First-principles data

[PET-MAD-S 1.6 (machine-learned potential)] C15 Zn2Zr, neutral Zr vacancy, Zn-rich limit, 24-atom supercell: E_f = 1.29 eV
[DFT-LDA] MoWSe2Te2 [#187], neutral antisite Te on the Se sublattice, 24-atom simulation cell, with respect to the elemental phases (remark: doubtful: it includes the strain energy of another functional's geometry): E_f = 0.52 eV
[DFT-LDA] BiSb3Se3Te3 [#1], neutral antisite Se on the Sb sublattice (next to 3 Se and 3 Te), 30-atom simulation cell, with respect to the elemental phases: E_f = 1.07 eV
[GGA-PBEsol] Al3GaO6 [#146], neutral Ga vacancy, 40-atom simulation cell, with respect to the elemental phases: E_f = 9.07 eV